{"formula": "cubic elemental rhodium", "sg": "No. 225", "case": "self-supporting film (orientation (110), thickness 0.67 nm), 5 atomic layers, with 9.8 N atoms/nm² adsorbed in an ordered layer on the top face, 300 K, current along [001]", "xc": "PBEsol on rescaled r2SCAN geometries", "remark": "not checked against measurements; functionals differ widely on its moments", "ballistic conductance per width [G₀/nm]": 11.0, "ballistic conductance per cross-sectional area [×10¹⁵ S/m²]": 1.28, "ratio to the bulk's ballistic conductance per area": 0.533, "ratio to the bulk's conductivity (at the same constant relaxation time)": 0.222, "ratio to the clean film's ballistic conductance (along the same crystal direction)": 0.809}